First-principles data

PBE+D3(BJ) predicts that Ge2AsP (Cm) has a mean spacing of the layers of 6.215 Å.